DFT results

With r2SCAN+rVV10 on rev-vdW-DF2 geometries, we obtain for an ordered monolayer of the phosphonic acid C7H9O3P (R-PO(OH)2 → RPO3H* + ½ H2, R = benzyl) on adsorbate-free Rh(111) surface (remark: not checked against measurements; a small difference, which magnifies errors) a differential reaction energy per molecule from 3.22 to 4.02 molecules/nm² (negative = favorable) of -2.1 eV and a differential reaction energy per molecule from 4.02 to 4.60 molecules/nm² (negative = favorable) of -1.3 eV.

With rev-vdW-DF2, we obtain for an ordered monolayer of the thiol C11H25NS (R-SH → RS* + ½ H2, R = 11-aminoundecyl) on pristine NiAl(110) (remark: not checked against measurements; a small difference, which magnifies errors) a differential reaction energy per molecule from 3.46 to 4.33 molecules/nm² (negative = favorable) of -2.0 eV.

Calculations on an ordered monolayer of the carboxylic acid C13H26O2 (R-COOH → RCOO* + H*, R = dodecyl, H* on a surface anion) on bare α-Al2O3(1-102) with r2SCAN+rVV10 on rev-vdW-DF2 geometries (remark: not checked against measurements; a small difference, which magnifies errors) yield a differential reaction energy per molecule from 2.74 to 4.11 molecules/nm² (negative = favorable) of -4.5 eV.

Calculations on an ordered monolayer of the alkyne C6H10 (R-C≡CH → RCC* + ½ H2, R = butyl) on adsorbate-free Ir(111) surface with r2SCAN+rVV10 on rev-vdW-DF2 geometries (remark: not checked against measurements; a thicker slab probably binds a little more strongly; a small difference, which magnifies errors) yield a differential reaction energy per molecule from 3.93 to 4.49 molecules/nm² (negative = favorable) of -1.2 eV and a differential reaction energy per molecule from 4.49 to 5.24 molecules/nm² (negative = favorable) of -1.0 eV.

Calculations on an ordered monolayer of the carboxylic acid C13H10O2 (R-COOH → RCOO* + ½ H2, R = biphenyl-4-yl) on adsorbate-free Pt(111) surface with BEEF-vdW on rev-vdW-DF2 geometries (remark: not checked against measurements; a small difference, which magnifies errors) yield a differential reaction energy per molecule from 3.75 to 4.28 molecules/nm² (negative = favorable) of -0.5 eV and a differential reaction energy per molecule from 4.28 to 5.00 molecules/nm² (negative = favorable) of 0.8 eV.

With rev-vdW-DF2, we obtain for an ordered monolayer of the alcohol C4H10O (R-OH → RO* + H*, R = butyl, H* on a surface anion) on pristine MgO(100) (remark: not checked against measurements; a small difference, which magnifies errors; at one density or more, protons moved, so the layer isn't quite the equation's product) a differential reaction energy per molecule from 3.25 to 3.79 molecules/nm² (negative = favorable) of -0.7 eV and a differential reaction energy per molecule from 3.79 to 4.55 molecules/nm² (negative = favorable) of -1.3 eV.

With BEEF-vdW on rev-vdW-DF2 geometries, we obtain for an ordered monolayer of the phosphonic acid C10H6F17O3P (R-PO(OH)2 → RPO3H* + ½ H2, R = 1H,1H,2H,2H-perfluorodecyl) on unpassivated θ-TaN(0001), Ta-terminated (remark: not checked against measurements; the uncoated surface has a lower, rebuilt form; a small difference, which magnifies errors; at one density or more, a head's P has sunk onto the metal, so it's no plain phosphonate; at one density or more, a packing that reacted further is lower, so the layer may not last; at one density or more, a proton has passed between the heads, so the equation gives their average form) a differential reaction energy per molecule from 3.36 to 3.84 molecules/nm² (negative = favorable) of -6.1 eV.

With optB88-vdW on rev-vdW-DF2 geometries, we obtain for an ordered monolayer of the phosphonic acid C11H26NO3P (R-PO(OH)2 → RPO3H* + H*, R = 11-aminoundecyl, H* on a surface anion) on bare rutile TiO2(110) (remark: not checked against measurements; sensitive to the slab's thickness; a small difference, which magnifies errors; at one density or more, protons moved, so the layer isn't quite the equation's product) a differential reaction energy per molecule from 2.61 to 3.49 molecules/nm² (negative = favorable) of -3.4 eV.

With optB88-vdW on rev-vdW-DF2 geometries, we obtain for an ordered monolayer of the phosphonic acid C6H2F5O3P (R-PO(OH)2 → RPO3H* + ½ H2, R = pentafluorophenyl) on adsorbate-free Al(111) surface (remark: not checked against measurements; a thicker slab binds a little more weakly; a small difference, which magnifies errors) a differential reaction energy per molecule from 2.90 to 3.63 molecules/nm² (negative = favorable) of -3.8 eV and a differential reaction energy per molecule from 3.63 to 4.15 molecules/nm² (negative = favorable) of -3.1 eV.

With optB88-vdW on rev-vdW-DF2 geometries, we obtain for an ordered monolayer of the thiol C12H23F3S (R-SH → RS* + ½ H2, R = 12,12,12-trifluorododecyl) on pristine TiN(100) (remark: not checked against measurements; a small difference, which magnifies errors) a differential reaction energy per molecule from 3.20 to 3.74 molecules/nm² (negative = favorable) of -2.5 eV and a differential reaction energy per molecule from 3.74 to 4.48 molecules/nm² (negative = favorable) of -3.0 eV.

With rev-vdW-DF2, we obtain for an ordered monolayer of the alcohol C10H5F17O (R-OH → RO* + H*, R = 1H,1H,2H,2H-perfluorodecyl, H* on a surface anion) on pristine GaN(10-10) (remark: not checked against measurements; a small difference, which magnifies errors) a differential reaction energy per molecule from 2.03 to 2.43 molecules/nm² (negative = favorable) of -2.6 eV and a differential reaction energy per molecule from 2.43 to 3.04 molecules/nm² (negative = favorable) of -3.3 eV.

With rev-vdW-DF2, we obtain for an ordered monolayer of the amine C18H39N (R-NH2 → RNH2*, R = octadecyl) on adsorbate-free Ag(111) surface (remark: not checked against measurements; a small difference, which magnifies errors; at one density or more, not every molecule is bonded to the surface) a differential reaction energy per molecule from 3.97 to 4.63 molecules/nm² (negative = favorable) of -1.7 eV and a differential reaction energy per molecule from 4.63 to 5.56 molecules/nm² (negative = favorable) of -2.5 eV.

With BEEF-vdW on rev-vdW-DF2 geometries, we obtain for an ordered monolayer of the phosphonic acid C10H6F17O3P (R-PO(OH)2 → RPO3H* + ½ H2, R = 1H,1H,2H,2H-perfluorodecyl) on adsorbate-free Re(0001) surface (remark: not checked against measurements; a small difference, which magnifies errors) a differential reaction energy per molecule from 2.54 to 3.05 molecules/nm² (negative = favorable) of -3.0 eV and a differential reaction energy per molecule from 3.05 to 3.81 molecules/nm² (negative = favorable) of -2.0 eV.

With BEEF-vdW on rev-vdW-DF2 geometries, we obtain for an ordered monolayer of the alkyne C8H6 (R-C≡CH → RCC* + ½ H2, R = phenyl) on pristine RuAl(110) (remark: not checked against measurements; r2SCAN+rVV10's magnetism here may be an artefact; a small difference, which magnifies errors) a differential reaction energy per molecule from 3.19 to 3.99 molecules/nm² (negative = favorable) of -2.5 eV.

With rev-vdW-DF2, we obtain for an ordered monolayer of the thiol C10H5F17S (R-SH → RS* + H*, R = 1H,1H,2H,2H-perfluorodecyl, H* on a surface anion) on bare rutile SnO2(110) (remark: not checked against measurements; sensitive to the slab's thickness; a small difference, which magnifies errors) a differential reaction energy per molecule from 1.86 to 2.33 molecules/nm² (negative = favorable) of -2.2 eV and a differential reaction energy per molecule from 2.33 to 3.11 molecules/nm² (negative = favorable) of -2.1 eV.

Calculations on an ordered monolayer of the aminosilane C8H21NSi (O-H* + R-SiMe2(NMe2) → O-SiMe2R* + HNMe2, R = butyl) on 4H-SiC(0001), with one OH on each top Si atom with rev-vdW-DF2 (remark: not checked against measurements; on the hexagonally stacked one of this polytype's two terraces; a small difference, which magnifies errors; at one density or more, the reference surface relaxed to a lower form) yield a differential reaction energy per molecule from 2.44 to 3.05 molecules/nm² (negative = favorable) of -0.4 eV.